cubic AlP; PBE; formation energy: -0.6 eV/atom [measured: formation enthalpy -164.4 kJ/mol (zincblende, 298.15 K)]
CrO3 (Ama2), Cl substituting for O (site 3 of 3), 1 in 24; r2SCAN+rVV10 (remark: doubtful); substitution energy: 1.8 eV
matlockite-type BaFCl (P4/nmm, #129), neutral vacant fluorine site, 24-atom supercell, referenced to the pure elements; r2SCAN; formation energy: 6.7 eV
ThAu (Cmcm, #63), neutral gold antisite on the thorium site, 24-site supercell; r2SCAN; mean outward shift of the defect site's first shell of neighbours: 0.113 Å; largest shift of a host atom: 0.346 Å
PdNiSi2 (P2_1/m, #11); r2SCAN; density of states within about 0.2 eV of the Fermi level: 0.300 states/eV per atom
CaHfO2F2(11-20) (R3m, #160), film 3.7 angstroms in thickness; HSE06@PBE; ionization potential: 7.1 eV
β-K2CO3, neutral vacant oxygen site (site 2 of 2), 36-atom supercell, referenced to the pure elements; r2SCAN; formation energy: 4.8 eV
B4SbP3 (P-43m), neutral B vacancy, 32-atom cell; PBE; mean outward shift of the defect site's first shell of neighbours: -0.066 Å; largest shift of a host atom: 0.531 Å
InAl2Sb3(100) (Imm2, #44), film 8.9 angstroms in thickness; r2SCAN; theoretical smallest direct gap: 1.215 eV
InAs(110), film 8.6 angstroms in thickness; PBE; electron affinity: 4.0 eV [measured: electron affinity 4.9 eV (single crystal, (110) face, photoelectric threshold minus gap)]
thortveitite-type Mg2As2O7(110), film 15.5 angstroms in thickness; HSE06@PBE (remark: doubtful: differences from other cells or methods may come from unequal k-meshes, smearings or other settings); theoretical band gap: 5.0 eV
CdZnO2(11-20) (R3m, #160), film 8.3 angstroms in thickness; PBEsol; electron affinity: 4.9 eV